Simulation summary

Compound & Symmetry & Theory & Cell volume per atom [Å³/atom] \\
\hline
KNaIr4Zn2Ge4 & P4mm & r2SCAN+rVV10 & 18.9 \\